Simulation summary

Q: What does PBEsol give for triclinic ordered Zr0.5Ti0.5Se2 [P-1] (remark: doubtful: the cell and its end members may not have kept one structure)?
A: The ΔH_mix relative to ZrSe2 (P21/m) and TiSe2 (P21/m) is 5.974 meV per atom.